DFT results

1. diamond cubic Si (space group Fd-3m), Zn on Si's site next to interstitial Cr, charge 0, spin 2, about Cs symmetry, nucleus: Si with 4 Si at 2.33 to 2.41 Å and 1 Cr at 2.55 Å, 2.55 Å from the atom with the most spin: r²SCAN on HSE06 geometries (remark: the isotropic part lacks core polarization) ²⁹Si isotropic hf coupling (Axx + Ayy + Azz)/3 9.87 MHz, ²⁹Si anisotropic hyperfine parameter b (with A∥ = a + 2b) 0.83 MHz
2. 3C-silicon carbide (space group F-43m, #216), Mn_Si, 3C polytype, charge 0, spin 3/2, about Cs symmetry, nucleus: Si with 4 C at 1.88 to 1.89 Å, 3.08 Å from the atom with the most spin, mean of 2 alike: r²SCAN on HSE06 geometries (remark: the isotropic part lacks core polarization) ²⁹Si isotropic hf coupling (Axx + Ayy + Azz)/3 -10.0 MHz, ²⁹Si anisotropic hyperfine parameter b (with A∥ = a + 2b) -0.75 MHz
3. β-silicon nitride, Tc_Si, charge -2, spin 1/2, about C1 symmetry, nucleus: Si with 4 N at 1.65 to 1.77 Å, 3.06 Å from the atom with the most spin: DD-PBE0 on HSE06 geometries (remark: the isotropic part lacks core polarization) ²⁹Si isotropic hf coupling (Axx + Ayy + Azz)/3 -40.1 MHz, ²⁹Si anisotropic hyperfine parameter b (with A∥ = a + 2b) -1.67 MHz
4. disilicon dinitride oxide (space group Cmc2_1, #36), substitutional vanadium on the Si site, charge -1, spin 1, about C1 symmetry, nucleus: Si with 1 O at 1.63 Å and 3 N at 1.68 to 1.74 Å, 3.06 Å from the atom with the most spin: r²SCAN on HSE06 geometries (remark: the isotropic part lacks core polarization) ²⁹Si isotropic hf coupling (Axx + Ayy + Azz)/3 -16.8 MHz, ²⁹Si anisotropic hyperfine parameter b (with A∥ = a + 2b) -1.00 MHz
5. quartz (silica) (space group P3_221, #154), As_Si–Ga_Si complex, charge +1, spin 1/2, about C1 symmetry, nucleus: Si with 4 O at 1.59 to 1.70 Å, 1.7 Å from the atom with the most spin: r²SCAN on HSE06 geometries (remark: HSE06, which gave the structure, may spread the hole too far; the isotropic part lacks core polarization) ²⁹Si isotropic hf coupling (Axx + Ayy + Azz)/3 29.8 MHz, ²⁹Si anisotropic hyperfine parameter b (with A∥ = a + 2b) -0.41 MHz
6. zinc-blende Si0.5Ge0.5 (space group F-43m, #216), Y_Si, an ordered alloy, charge 0, spin 1/2, about Cs symmetry, nucleus: Si with 4 Ge at 2.37 to 2.42 Å, 2.37 Å from the atom with the most spin, mean of 2 alike: HSE06 hybrid DFT (remark: sensitive to the k-mesh; the isotropic part lacks core polarization) ²⁹Si isotropic hf coupling (Axx + Ayy + Azz)/3 -17.0 MHz, ²⁹Si anisotropic hyperfine parameter b (with A∥ = a + 2b) -2.46 MHz
7. zircon-type hafnium silicate, Ti_Hf–V_Si complex, charge -1, spin 1/2, about C2v symmetry, nucleus: Si with 4 O at 1.62 to 1.64 Å, 4.28 Å from the atom with the most spin, mean of 2 alike: PBEsol on HSE06 geometries (remark: the isotropic part lacks core polarization) ²⁹Si isotropic hf coupling (Axx + Ayy + Azz)/3 0.74 MHz, ²⁹Si anisotropic hyperfine parameter b (with A∥ = a + 2b) -0.13 MHz
8. zirconium silicate (space group I4_1/amd, #141), N_O–P_Si complex, charge -1, spin 1/2, about C1 symmetry, nucleus: Si with 4 O at 1.61 to 1.63 Å, 3.68 Å from the atom with the most spin: DD-PBE0 on HSE06 geometries (remark: this charge is never the stable one; the isotropic part lacks core polarization) ²⁹Si isotropic hf coupling (Axx + Ayy + Azz)/3 -0.05 MHz, ²⁹Si anisotropic hyperfine parameter b (with A∥ = a + 2b) -0.57 MHz
9. ordered Hf0.5Zr0.5O2 (space group Pc, #7), N_O–Si_Hf complex, polar orthorhombic phase, Hf and Zr in alternate (001) planes, charge +2, spin 1/2, on the O site with 2 Hf and 2 Zr at a mean 2.19 Å, about C1 symmetry, nucleus: Si with 3 O at 1.64 to 1.66 Å and 1 N at 1.81 Å, part of the defect, 1.81 Å from the atom with the most spin: PBEsol on HSE06 geometries (remark: the isotropic part lacks core polarization) ²⁹Si isotropic hf coupling (Axx + Ayy + Azz)/3 22.0 MHz, ²⁹Si anisotropic hyperfine parameter b (with A∥ = a + 2b) 0.65 MHz
10. diamond-cubic Ge (space group Fd-3m), Si on Ge's site next to interstitial H, at the measured lattice, charge 0, spin 1/2, about C3v symmetry, nucleus: Si with 1 H at 1.59 Å and 3 Ge at 2.37 to 2.38 Å, part of the defect, 3.32 Å from the atom with the most spin: PBEsol on HSE06 geometries (remark: this charge is never the stable one; probably depends on the cell's size; the isotropic part lacks core polarization) ²⁹Si isotropic hf coupling (Axx + Ayy + Azz)/3 -61.2 MHz, ²⁹Si anisotropic hyperfine parameter b (with A∥ = a + 2b) -7.22 MHz
11. wurtzite aluminum nitride (space group P6_3mc, #186), Si_Al–Zn_Al complex, charge +1, spin 1/2, about C1 symmetry, nucleus: Si with 4 N at 1.74 to 1.79 Å, part of the defect, 3.76 Å from the atom with the most spin: r²SCAN on HSE06 geometries (remark: the isotropic part lacks core polarization) ²⁹Si isotropic hf coupling (Axx + Ayy + Azz)/3 1.62 MHz, ²⁹Si anisotropic hyperfine parameter b (with A∥ = a + 2b) -0.21 MHz
12. hafnium oxide (space group Pca2_1, #29), Mg_Hf–Si_Hf complex, charge -3, spin 1/2, about C1 symmetry, nucleus: Si with 3 O at 1.67 to 1.70 Å, part of the defect and with the most spin: PBEsol on HSE06 geometries (remark: the electron may be partly the host's own; the isotropic part lacks core polarization) ²⁹Si isotropic hf coupling (Axx + Ayy + Azz)/3 -1496 MHz, ²⁹Si anisotropic hyperfine parameter b (with A∥ = a + 2b) -53.9 MHz
13. α-alumina, Si_Al–Zr_Al complex, charge -1, spin 1/2, about C1 symmetry, nucleus: Si with 3 O at 1.74 to 1.76 Å, part of the defect, 2.5 Å from the atom with the most spin: DD-PBE0 on HSE06 geometries (remark: this charge is never the stable one; the isotropic part lacks core polarization) ²⁹Si isotropic hf coupling (Axx + Ayy + Azz)/3 90.3 MHz, ²⁹Si anisotropic hyperfine parameter b (with A∥ = a + 2b) -1.45 MHz